First-principles data

Calculations on B7F56SbSn16(010) surface (Cm) with r2SCAN+rVV10 (remark: perhaps lowered by a distortion) yield a specific surface energy of 0.43 J/m2.
With r2SCAN+D4, we obtain for As2Ge2Te5 (P-3m1) a bulk modulus B of 37 GPa.
With r2SCAN, we obtain for SrPd2Zn9 (I41/amd) an elastic shear modulus of 24 GPa and an elastic modulus (E) of 67 GPa.
Calculations on Cs3AgTe2 (R-3c) with G0W0 from r2SCAN (with r2SCAN's spin-orbit coupling added) yield a calculated smallest direct gap from G0W0 with spin-orbit coupling of 3.40 eV and a calculated offset of the smallest direct gap above the band gap in G0W0 with SOC of 0.00 eV.
With r2SCAN, we obtain for the (100) surface of MgCd2O3 (Cmc21) an ionization energy of 6.01 eV.
Calculations on Ag16Cd7S32Si8Sn(100) surface (Cm) with r2SCAN yield a specific surface energy of 0.22 J/m2.
Calculations on Sr2PbO4-type Cd2O4Sn with r2SCAN+rVV10, averaged at 300 K yield an avg. mh* of 2.79 m_0.
Calculations on ordered Mg0.5Zn0.5S (P-4m2) with HSE06 yield a calculated E_gap of 3.76 eV.
With r2SCAN, we obtain for Na2CaP2O7 (P-1) a ΔHf of -2.69 eV/atom.
With r2SCAN, we obtain for ZrTi2N (P63/mmc) a ΔHf of -1.00 eV/atom.
With r2SCAN, we obtain for NbNiO6Sr2(100) surface (I4/m) an E_vac − EF of 5.63 eV.
With r2SCAN, we obtain for Al16Hf6Ni7 (Fm-3m) a ΔHf of -0.65 eV/atom.
With r2SCAN+rVV10, we obtain for Cd3STe2 (Cc) a calculated E_gap of 1.11 eV.
With r2SCAN, we obtain for Cu2LaSn2(001) surface (P4/nmm) a r2SCAN molecular adsorption energy of CO2 of -1.52 eV.
Calculations on ordered ZnTe0.75Se0.25 (Pmm2) with HSE06+D3 yield an average volume per atom of 26.1 Å^3/atom.
Calculations on AlHfMn8Zr2 (Cm) with r2SCAN yield a bulk modulus B of 76 GPa.
Calculations on AgCa2Pd(101) surface (P4/mmm) with r2SCAN (remark: perhaps lowered by a distortion) yield a specific surface energy of 0.79 J/m2.
With r2SCAN+rVV10, we obtain for InNbO4 (P2/c) an electron effective mass for density of states calculations of 3.38 m_0, a hole density-of-states effective mass of 4.17 m_0, a smallest splitting between the lowest and next conduction bands near the conduction band minimum of 0.07 eV, an effective electron mass mn* in the direction of lowest mass of 1.30 m_0, an electron effective mass in the heaviest direction of 2.22 m_0 and an absolute CBM offset between spin channels of 0.00 eV.
With the study of adsorption in HSE06+D4 (starting from r2SCAN's structures), we obtain for CsIn3O5(101) surface (Pnma) a NH3 adsorption energy (HSE06+D4) of -0.75 eV.
Calculations on Bi2Nb3S6 (P63/mcm) with a learned potential, on slabs that it relaxed and DFT didn't yield an area-weighted surface energy of the Wulff shape (MLIP-relaxed slabs, no DFT relaxation) of 0.88 J/m2, a surface area share of the dominant form in the equilibrium morphology (slabs relaxed by ML potential, not DFT) of 35 %, an equilibrium morphology flatness from MLFF-optimised slabs without DFT re-optimisation of 1.83, an elongation of the equilibrium crystal shape from slabs relaxed with a machine-learned potential rather than DFT of 1 and a Wulff shape sphericity (MLIP-relaxed slabs, no DFT relaxation) of 0.90.
Calculations on Y31NbAg32 (Im-3m) with LDA yield an average volume per atom of 22.0 Å^3/atom.
With r2SCAN+rVV10, we obtain for B4C16IrN16Zn(100) surface (C2/m) a specific surface energy of 0.35 J/m2.
Calculations on GeIn2N4Zn (I-42m) with HSE06 with spin-orbit coupling where it matters, at 300 K yield a valence-band DOS effective mass md* from HSE06 of 1.63 m_0.
With r2SCAN, we obtain for Cd24Mg7SrTe32(010) surface (Fmm2) a specific surface energy of 0.29 J/m2.